Simulation summary

compound	space group	case	functional	remark	result
production of NH2⁻ plus TaO by dissociative attachment of a free electron to vapor-phase TaO(NH2)	-	-	ωB97M-V//ωB97X-D3(BJ)	not checked against measurements; spin-contaminated	thermochemical threshold at 0 K 3.37 eV
clean Cu(111)	-	reaction Ru(EtCp)2 → C14H17Ru* + H* (by C-H scission; Ru(EtCp)2 = bis(ethylcyclopentadienyl)ruthenium) at a full inhibitor layer of ethanol (bound by EtOH → C2H5O* + ½ H2; 4.7 per nm²), less one molecule per cell,, 1.48 nm² cell	r2SCAN+rVV10	not checked against measurements; an unconfirmed saddle; the inhibitors move aside, over an unknown barrier	ETS relative to the separated reactants 0.63 eV; barrier height measured from the adsorbed state 1.40 eV; transition-state energy difference between the inhibited and uninhibited surfaces (inhibited − uninhibited, each at its best site) 0.67 eV
CH3NCHC(CH2)OH* -> CH3NCHC(CH2)O* + H* on δ-Ni2Si(100) with Ni termination, in the b < a < c setting	-	-	harmonic transition-state theory on optB88-vdW//rev-vdW-DF2	the same calculation in rev-vdW-DF2 missed its lab check on barriers	log10 of the rate constant of the forward reaction in s⁻¹ at 200 °C 5.2; log10 of the rate constant of the forward reaction in s⁻¹ at 300 °C 6.5; log10 of the rate constant of the forward reaction in s⁻¹ at 400 °C 7.4; log10 of the reverse rate constant in s⁻¹ at 300 °C, per site at unit coverages 3.9; reactive sticking coefficient at 300 °C (log10) 0.0
5-layer stack of MoS2 in AbA CaC BcB AbA BaB stacking	-	sites lettered from the bottom, anions in capitals	r2SCAN+rVV10	not checked against measurements	average electrostatic potential at the atoms of layer 5 relative to those of layer 4 (layers numbered from the bottom) -7.7 mV; upward e⁻ transfer (layer 4 → layer 5) 0.10 ×10¹² cm⁻²
gaseous TiClBr2	-	name: dibromochlorotitanium	ωB97X-D3(BJ)	-	Hirshfeld charge on Ti 0.43 e; Hirshfeld charge on Cl -0.16 e; Hirshfeld (stockholder) charge of each Br atom -0.13 e; Ti Hirshfeld spin population 1.01; Cl Hirshfeld spin population 0.00; Hirshfeld spin density on each bromine atom 0.00
gas-phase reaction TiCl3(NHiPr) → TiCl3(NH2) + propene	-	-	CCSD(T)//PBE0-D3(BJ)	not checked against measurements	one-step enthalpic barrier at 298 K 271.9 kJ mol⁻¹
clean Si(001)-2x1 with its in-plane lattice constant changed by +3.0%	-	reaction Ga (adatom) + Si (top layer) → Ga (top layer) + Si (adatom) (incorporation of an adatom), 2.51 nm² cell	HSE06-D3(BJ)//r2SCAN+rVV10	not checked against measurements; a bare dimer is flat rather than buckled in some state; includes a rearrangement of the surface; on this stretched face a flat dimer may be lower	incorporation energy (negative if favorable) 0.03 eV
In-Ga-Zn oxide (amorphous, 1:1:2 metal atomic ratio)	-	Zn atom (bonded to 3 O at 1.85 to 1.93 Å), defect-free, quenched sample 1	LAK on r2SCAN geometries	such values missed their lab check; a learned potential made the glass	electric quadrupole interaction constant C_Q(⁶⁷Zn) 52.6 MHz
clean Ru(0001)	-	C atom (bonded to H, 2 C and Ru; one of 5 alike) of intact adsorbed RuCpEt(CO)2, coverage 0.99 per nm²	r2SCAN ΔSCF on r2SCAN+rVV10 geometries	its lab check passed, but had no case like this; at best metastable, as a reacted form is lower	C 1s core-electron binding energy (CEBE) from EF on a scale anchored to one measured line 284.57 eV
dissociative electron ionisation of an isolated IrCl molecule into Ir⁺, neutral Cl and 2 outgoing electrons	-	-	r2SCAN-D4//ωB97X-D3(BJ)	not checked against measurements; a ground state's spin is unsure	thermochemical threshold at 0 K 12.55 eV
NiAl3	Pnma, #62	Ni_Al-V_Al pair	RPBE + transition-state theory with r2SCAN vibrations	the same calculation in r2SCAN missed its lab check on diffusion in compounds; its lowest form is Ni vacancy plus 2 × Ni on Al's site; a lower path may exist	log10 Dd ∥ a (defect diffusivity in cm²/s, T = 300 °C) -10.2
diamond cubic silicon	-	substitutional magnesium dopant (MgSi), net spin 2 μB at charge 0 and 1 μB at charge -1	HSE06 hybrid DFT	the spin is unsure; the carrier changes its orbital on the way; such barriers missed their lab check, and real ones can be far lower	ΔEb for e⁻ capture (Marcus), initial charge state 0 0.55 eV; Marcus barrier height for hole trapping at the defect with charge -1 0.20 eV
amorphous-phase Ga2O3	-	O atom (of a hydroxyl; neighbours Ga at 1.90 Å (which has 5 O), Ga at 2.01 Å (6 O); H at 0.969 Å; 0.97 Å from the defect) at interstitial H (charge +1; as a hydroxyl; nearest metals Ga at 2.3 Å, Ga at 2.6 Å, Ga at 2.7 Å, Ga at 2.8 Å and Ga at 2.9 Å), 1 eV broadening, energy scale calibrated to ZnO's measured peak	r2SCAN with half a core hole	not checked against measurements; a learned potential made the glass; includes a lasting rearrangement of the glass	O K-edge absorption cross section at the 1st of 2 peaks 1.42 Mb; O K-edge XANES peak height (absolute cross section, 2nd of 2 peaks) 0.98 Mb
gas-phase reaction CH3 → CH2 + H	-	-	CCSD(T)//PBE0-D3(BJ)	-	reaction enthalpy for bond cleavage at 298 K 460.4 kJ mol⁻¹
MIM structure with a monoclinic ZrO2(010) dielectric, TiN(001) electrodes and 5.5 × 10¹⁴ cm⁻² of excess O	-	Ti atom (bonded to 3 O at 1.89 to 2.07 Å and 4 N at 2.16 to 2.41 Å; 0.7 Å outside the electrode's outer plane) in a stack	r2SCAN ΔSCF	atoms' shifts narrowly missed their lab check; one small model of the interface	BE(Ti 2p3/2) from the Fermi level after calibration against a single measured line 456.55 eV; Ti 2p chemical shift from the mean binding energy in the electrode interior 1.51 eV
3C-SiC (space group F-43m) doped with 1.5×10²¹ cm⁻³ Al occupying 3.12% of the Si sites	-	periodic array of neutral dopants, at the undoped r2SCAN lattice, no spin-orbit coupling	TASK on r2SCAN geometries	not checked against measurements	v_doped/v_undoped (band velocity at the Fermi surface, supercell folding corrected) 0.95; spectral weight of the unfolded band at the Fermi surface 87 %; Al-derived fraction of the band at the Fermi level EF 2.5 %; contribution of the replaced host atom to the band at the Fermi surface before doping 0.8 %
clean Si(001)-2x1 with its in-plane lattice constant changed by −1.5%	-	reaction Bi (adatom) + Si (top layer) → Bi (top layer) + Si (adatom) (incorporation of an adatom), 2.29 nm² cell	r2SCAN+rVV10	-	average distance from the Bi adatom to its bonded host neighbors 2.67 angstrom; mean length of the bonds between bismuth in the uppermost layer and neighbouring host atoms 2.70 angstrom
gaseous SiMe3(CH2Ph)	-	name: (benzyl)trimethylsilane	binary-encounter-Bethe (BEB) theory on Hartree-Fock orbitals with an ωB97M-V threshold	not checked against measurements	70 eV total electron ionisation (EI) cross-section 26.9 Å²; 100 eV total electron ionisation (EI) cross-section 26.0 Å²; 200 eV total electron ionisation (EI) cross-section 20.4 Å²; 500 eV total electron ionisation (EI) cross-section 11.9 Å²; 1000 eV total electron ionisation (EI) cross-section 7.15 Å²
clean C54-TiSi2(001) slab	-	surface Ti atom (bonded to 8 Si, and to C of the adsorbate; 0.1 Å below the adsorbate-free surface's top heavy atom) beside reacted GaMe3 (split into C2H6Ga (on Si and Ti) and CH3 (on Si and Ti)), coverage 0.64 per nm²	r2SCAN on r2SCAN+rVV10 geometries	the thin slab distorts; the surface is metastable, as it has a lower form; other products may be lower	ground-state Bader charge of Ti 1.21 e; final-state partial charge on Ti from Bader analysis, including the charge of the core hole 0.81 e
amorphous SiO2 with 4.1 OH per nm²	-	reaction O-[C5H13O2Si]* + RuCp2 → O-Ru(C5H5)* + [C5H13O2Si]C5H5 (RuCp2 = bis(cyclopentadienyl)ruthenium) at a full inhibitor layer of trimethoxy(propyl)silane (bound by Si(nPr)(OMe)3 + H* → SiC5H13O2* + CH4O; 2.8 per nm²), 1.45 nm² cell, gas at 10 Pa	transition-state theory on HSE06-D3(BJ)//r2SCAN+rVV10	not checked against measurements; from a constrained structure, not a true saddle; one patch of a glass that a learned potential made; the slab has a lower form; with estimated vibrations	Arrhenius activation energy of the surface reaction starting from the adsorbed state at 250 °C 5.55 eV; log10[k(250 °C)/s⁻¹] for the adsorbed precursor state reacting -41.9; decadic logarithm of the reaction probability per incident molecule at 250 °C -54.1
211 MAX phase AlTi2C	-	(10-10) top surface, current in that plane and perpendicular to [-12-10], single crystal with fully diffuse surfaces	r2SCAN + a Boltzmann size-effect model	not checked against measurements; its bulk resistivity comes from a calculation that missed its lab check	thin-film resistivity at 295 K and 5 nm thickness 59.9 μΩ-cm; thin-film resistivity at 295 K and 10 nm thickness 48.0 μΩ-cm; thin-film resistivity at 295 K and 20 nm thickness 40.6 μΩ-cm
fluorinated anatase TiO2(101), with 10.3 F per nm²	-	reaction Ti(acac)2* + 2 F* → Ti vacancy + TiF2(acac)2(g) at a top Ti atom (originally bonded to 4 O and 2 F), 1.16 nm² cell	rev-vdW-DF2//r2SCAN+rVV10	not checked against measurements; crowded by its periodic images	energy change on desorption of the etch product 2.74 eV
O⁻ + NiI⁺ ion-pair channel of gas-phase NiOI under electron impact	-	-	B2GP-PLYP-D3(BJ)//ωB97X-D3(BJ)	not checked against measurements; a ground state's spin is unsure; an electronic state is unsure	thermochemical threshold at 0 K 10.23 eV
gas-phase dissociation EtSH → CH2CH2SH + H	-	parent molecule: ethanethiol	CCSD(T)//ωB97X-D3(BJ)	not checked against measurements	bond dissociation energy at 0 K 4.27 eV
gas-phase dissociation Hf(NMe2)2(OH)2 → Hf(NMe2)2(OH) + OH	-	-	B2GP-PLYP-D3(BJ)//ωB97X-D3(BJ)	not checked against measurements	bond dissociation energy at 0 K 5.74 eV
amorphous In-Ga-Zn oxide (In:Ga:Zn = 2:1:1)	-	O atom (bonded to 1 In, 1 Ga and 1 Zn; 3.21 Å from the defect) at interstitial H (charge +1; as a hydroxyl; nearest metals Zn at 2.4 Å, Ga at 2.5 Å, In at 2.7 Å, Zn at 2.8 Å and Ga at 3.1 Å)	r2SCAN meta-GGA	such values missed their lab check; a learned potential made the glass	¹⁷O quadrupole coupling constant (C_Q) 5.38 MHz; quadrupole asymmetry parameter η 0.23
α-PbO2 form of TiO2 co-doped on the Ti sublattice with 1 La and 1 V per 8 formula units	-	lowest arrangement found, stress-free, space group P1	HSE06 on r2SCAN+rVV10 geometries	not checked against measurements; the α-PbO2-type cell is partly reconstructed; the α-PbO2-type cell's phonons weren't tested	calculated bandgap 3.71 eV
alpha-germanium	-	tin–hydrogen complex (Sn_Ge–H_i), net spin 1 μB at charge 0 and 0 μB at charge -1	r2SCAN meta-GGA	one charge is never the lowest (negative U); such values missed their lab check	energy released on relaxing charge state 0 from the equilibrium geometry of charge state -1 to its own 0.07 eV; Huang–Rhys factor in charge state 0, starting from the geometry of charge state -1 5.8; effective phonon energy at charge 0, 0/-1 configuration coordinate 12 meV; energy released on relaxing charge state -1 from the equilibrium geometry of charge state 0 to its own 0.08 eV; Huang–Rhys factor in charge state -1, starting from the geometry of charge state 0 6.6; effective phonon energy at charge -1, 0/-1 configuration coordinate 13 meV
AlN (wurtzite), B content 8.33% of all cation sites, adjacent basal planes filled in turn by B	-	stress-free, Al44B4N48 cell	DFT (PBEsol)	the same calculation in r2SCAN+rVV10 missed its lab check	high-frequency dielectric constant perpendicular to the c axis 4.64; ε∞,∥ 4.83
CdAg	Pm-3m, #221	-	RPBE	not checked against measurements; the lattice has imaginary phonons at 295 K in one or more functionals	ρ₀λ product (constant mean free path approximation) 9.43 ×10⁻¹⁶ Ω m²
H interstitial in amorphous In-Ga-Zn-O (In:Ga:Zn = 5:1:6)	-	162-atom sample no. 1	HISS	a learned potential made the glass; not checked against measurements; the trap may ionise in a larger cell	(+1/-1) charge transition level below the conduction band minimum, between the most stable site of each charge state -0.67 eV
Nb_Zr in free-standing monolayer 1T-ZrSe2	-	-	dielectric-dependent range-separated hybrid r2SCAN	such values missed their lab check	charge-state transition level (0/+1) referenced to the VBM 0.82 eV; charge-state transition level (0/+1) under the CBM 1.00 eV; vacuum-referenced (+1/0) charge transition level -5.68 eV; charge-state transition level (-1/0) referenced to the VBM 1.25 eV; charge-state transition level (-1/0) under the CBM 0.57 eV; vacuum-referenced (0/-1) charge transition level -5.25 eV